Simulation summary

| crystal | symmetry | case | functional | remark | classical migration barrier in the [001] direction (no zero-point correction) [eV] | energy barrier for [001] diffusion with zero-point vibrational energy from r2SCAN [eV] |
|---|---|---|---|---|---|---|
| Ti2N | P42/mnm, #136 | helium hopping between interstitial positions | PBEsol on rescaled r2SCAN geometries | not checked against measurements; in at least one functional the barrier is too small to resolve | 0.04 | 0.03 |